Computed values

At the GGA-PBE level, AlIn$_4$Sb$_4$As (space group No. 44) shows a ΔE$_f$ of -0.14 eV atom⁻¹.
At the GGA-PBE level, CrDyB$_2$ (space group No. 74) shows a ΔE$_f$ of -0.17 eV atom⁻¹.